Computed values

| crystal | symmetry | case | functional | result |
|---|---|---|---|---|
| SnZnBaSb2 | Cmc2_1, #36 | - | r2SCAN+rVV10 | formation energy from the elements -0.53 eV per atom |
| AlWV2 | P4/mmm, #123 | - | r²SCAN | density of states at the Fermi level with spin-orbit coupling 0.70 per eV per atom; spin-orbit-corrected cohesive energy E_coh 5.29 eV per atom |
| MoO3 | Pc, #7 | - | r2SCAN+rVV10 | avg. Bader vol. (Mo) 8.9 Å³; avg. Bader vol. (O) 14.2 Å³ |
| Ti16C5N3 | Cm, #8 | - | r²SCAN | average Bader charge of Ti 1.08 e; average Bader charge of C -2.29 e; average Bader charge of N -1.95 e |
| Al4GaPt3Y2 | P-4m2, #115 | - | r²SCAN | ε″ (interband, 0.5 eV) 69; ε″ (interband, 0.75 eV) 47; ε″ (interband, 1 eV) 32; ε″ (interband, 1.25 eV) 19; ε″ (interband, 1.5 eV) 20; ε″ (interband, 2 eV) 13 |
| Sb3TeI7 | P3m1, #156 | 121Sb Mössbauer effect | r2SCAN+rVV10 | δ(Sb) relative to InSb -8.01 mm/s; e²qQ for Sb 5.28 mm/s; EFG tensor eigenvalue Vzz for Sb -12.0 ×10²¹ V/m²; asymmetry parameter η of the Sb EFG tensor 0.02 |
| AlCu6Mn | P-6m2, #187 | - | r²SCAN | manganese 3d density of states at the Fermi energy per eV per manganese atom 0.36; copper 3d density of states at the Fermi energy per eV per copper atom 0.075; aluminum 3p density of states at the Fermi energy per eV per aluminum atom 0.31 |
| Al4Rh5Fe | P4/mmm, #123 | - | r²SCAN | EFG tensor eigenvalue Vzz for Fe 0.25 ×10²¹ V/m²; asymmetry parameter η of the Fe EFG tensor 0.00 |
| Al2Tl3F9 | R-3c, #167 | - | r²SCAN | avg. Bader vol. (Tl) 27.5 Å³; avg. Bader vol. (Al) 3.1 Å³; avg. Bader vol. (F) 14.2 Å³ |
| Mo2EuRbO8 | P4/nnc, #126 | - | r²SCAN | m(Eu) 5.98 μ_B |
| RhCa2NaO4 | Cmmm, #65 | - | r²SCAN | electron occupation of the 4d subshell per rhodium atom 7.4; rhodium 4d band centre (filled states only, valence band top at zero) -2.40 eV; electron occupation of the 2p subshell per oxygen atom 5.2; oxygen 2p band centre (filled states only, valence band top at zero) -3.39 eV |
| Rh3Mn2V | Pmmm, #47 | - | r²SCAN | vanadium 3d density of states at the Fermi energy per eV per vanadium atom 0.82; manganese 3d density of states at the Fermi energy per eV per manganese atom 0.28; rhodium 4d density of states at the Fermi energy per eV per rhodium atom 0.48 |